{"compound": "rhombohedral Ge11Si", "space_group": "No. 146", "system": "neutral vacant silicon site, 48-atom supercell", "method": "DFT-HSE06", "calculated energy separation between the highest filled and lowest empty states [eV]": 0.000}
{"compound": "(001)-oriented orthorhombic Ru6Ti5Sb surface", "space_group": "No. 71", "system": "film 6.5 angstroms in thickness", "method": "r2SCAN+SOC", "remark": "doubtful: it includes the strain energy of another functional's geometry", "specific surface energy [J/m²]": 2.94}
{"compound": "trigonal CuSc3Mg3Ge2", "space_group": "No. 157", "method": "DFT-HSE06", "electronic density of states near the Fermi level (within about 0.4 eV) [states/eV per atom]": 0.300}
{"compound": "(100)-oriented tetragonal AgCeAs2 surface", "space_group": "No. 129", "system": "film 4.0 angstroms in thickness", "method": "DFT-r2SCAN", "work function Φ [eV]": 4.08}
{"compound": "hexagonal Y5Ge3", "space_group": "No. 193", "system": "gallium at the germanium position, 1/12 substitution", "method": "DFT-r2SCAN", "lattice parameter a [Å]": 8.498, "cell length c [Å]": 6.468, "average distance from the dopant site to its 11 nearest neighbors [Å]": 3.231, "relative variation of the volume per atom [%]": 0.435}
{"compound": "(110)-oriented tetragonal PdNbTi2 surface", "space_group": "No. 123", "system": "film 11.2 angstroms in thickness", "method": "optB86b-vdW", "work function Φ [eV]": 4.34}
{"compound": "cubic RhV15", "space_group": "No. 221", "system": "titanium at the vanadium position (site 4 of 4), 1/30 substitution", "method": "DFT-r2SCAN", "lattice parameter a [Å]": 5.974, "average distance from the dopant site to its 8 nearest neighbors [Å]": 2.635, "relative variation of the volume per atom [%]": 0.807}
{"compound": "tetragonal Pd9Ti2Y", "space_group": "No. 123", "method": "r2SCAN+rVV10", "electronic density of states near the Fermi level (within about 0.4 eV) [states/eV per atom]": 0.275}
{"compound": "tetragonal NaBTiO4", "space_group": "No. 82", "system": "indium at the boron position, 1/5 substitution", "method": "vdW-DF3-opt2", "remark": "doubtful: it includes the strain energy of another functional's geometry", "energy of substitution [eV]": 3.32}
{"compound": "orthorhombic Mg3CaO4", "space_group": "No. 47", "system": "fluorine at the oxygen position (site 2 of 3), 1/16 substitution", "method": "DFT-HSE06", "calculated largest gap near EF [eV]": 4.993, "calculated energy separation between the highest filled and lowest empty states [eV]": 0.000}
{"compound": "monoclinic Nb2Se", "space_group": "No. 12", "method": "DFT-r2SCAN", "enthalpy of formation [eV per atom]": -0.62}
{"compound": "orthorhombic Ir5Sc6", "space_group": "No. 71", "method": "WC", "electronic density of states near the Fermi level (within about 0.4 eV) [states/eV per atom]": 0.425}
{"compound": "LaAu3As2", "space_group": "P-1", "system": "(010) surface, 14.1 Å film", "method": "DFT-PBEsol", "specific surface energy [J/m²]": 0.53}
{"compound": "AlBAs2", "space_group": "R3m", "system": "(11-20) surface, 9.2 Å film", "method": "DFT-HSE06", "calculated lowest direct band-gap energy E_dir [eV]": 1.460}
{"compound": "tetragonal ScAsTe", "space_group": "No. 129", "system": "silicon at the arsenic position, 1/8 substitution", "method": "DFT-HSE06", "electronic density of states near the Fermi level (within about 0.4 eV) [states/eV per atom]": 0.247}
{"compound": "KScTi2O6", "space_group": "C2/c", "system": "Sn substituting for Sc, 1 in 4", "method": "DFT-r2SCAN", "M_tot per cell [μ_B]": 1, "max. atomic spin moment ms [μ_B]": 0.141}
{"compound": "trigonal Nb2YBa3O9", "space_group": "No. 164", "system": "neutral niobium self-interstitial, 30-atom supercell", "method": "DFT-PBEsol", "electronic density of states near the Fermi level (within about 0.4 eV) [states/eV per atom]": 0.234}
{"compound": "monoclinic NbTaFeO6", "space_group": "No. 8", "method": "SCAN+rVV10", "max. atomic spin moment ms [μ_B]": 3.659}
{"compound": "hexagonal Cu3Ti", "space_group": "No. 194", "system": "manganese at the copper position, 1/18 substitution", "method": "DFT-HSE06", "remark": "doubtful: this method may have relaxed the cell to another structure than the given one", "electronic density of states near the Fermi level (within about 0.4 eV) [states/eV per atom]": 0.502}
{"compound": "trigonal NbTiHfN3", "space_group": "No. 156", "method": "DFT-PBEsol", "c33 [GPa]": 470.2, "c44 [GPa]": 222.6, "νH": 0.256, "polycrystalline longitudinal sound velocity [km s⁻¹]": 7.428, "aggregate shear-wave velocity VS [km s⁻¹]": 4.257, "Debye temperature ΘD from the average sound velocity [K]": 644.4}
{"compound": "orthorhombic TiSrO3", "space_group": "No. 74", "system": "nitrogen at the oxygen position (5-fold site), N doping level: 16.7%", "method": "r2SCAN+rVV10", "M_tot per cell [μ_B]": 1, "max. atomic spin moment ms [μ_B]": 0.561}
{"compound": "triclinic Ni4Sr4Sb3AsN2", "space_group": "No. 1", "method": "DFT-r2SCAN", "calculated energy band gap [eV]": 0.00}
{"compound": "(100)-oriented tetragonal Cu2LaP2 surface", "space_group": "No. 129", "system": "film 8.4 angstroms in thickness", "method": "DFT-r2SCAN", "average nearest-neighbor distance ⟨dNN⟩ [Å]": 2.482, "z_max − z_min of the slab's atomic positions [Å]": 6.865, "separation of the closest pair of atoms [Å]": 2.337}
{"compound": "MgY3Pd2CuAl2", "space_group": "Amm2", "method": "r2SCAN+rVV10", "V/N [Å³/atom]": 20.0}
{"compound": "(11-20)-oriented hexagonal Al2Sc surface", "space_group": "No. 191", "system": "film 6.7 angstroms in thickness", "method": "DFT-PBEsol", "specific surface energy [J/m²]": 1.43}
{"compound": "tetragonal InPt5Ge", "space_group": "No. 123", "system": "neutral vacant indium site, 28-atom supercell, referenced to the pure elements", "method": "MS-PBEl", "remark": "doubtful: it includes the strain energy of another functional's geometry", "defect formation energy [eV]": 3.51}
{"compound": "monoclinic Ga3AlS4Se2", "space_group": "No. 8", "method": "DFT-r2SCAN", "mean Ga–neighbor distance (4 nearest neighbors) [Å]": 2.332, "mean Al–neighbor distance (4 nearest neighbors) [Å]": 2.305}
{"compound": "cubic CrLaF6", "space_group": "No. 225", "method": "PET-OMat-S (machine-learned potential)", "V/N [Å³/atom]": 19.6}
{"compound": "(100)-oriented tetragonal WU2 surface", "space_group": "No. 139", "system": "film 8.5 angstroms in thickness", "method": "DFT-HSE06", "work function Φ [eV]": 3.18}
{"compound": "monoclinic In2ScYN4", "space_group": "No. 11", "system": "lanthanum at the yttrium position, 1/4 substitution", "method": "PET-OMat-S+D3(BJ) (machine-learned potential)", "energy of substitution [eV]": 1.30}
{"compound": "TiNb2Mo", "space_group": "Fm-3m", "system": "W substituting for Nb, 1 in 32", "method": "DFT-r2SCAN", "electronic density of states near the Fermi level (within about 0.4 eV) [states/eV per atom]": 1.341}
{"compound": "Hf3ZrFe4", "space_group": "P4/mmm", "system": "(110) surface, 6.6 Å film", "method": "DFT-PBEsol", "specific surface energy [J/m²]": 2.46}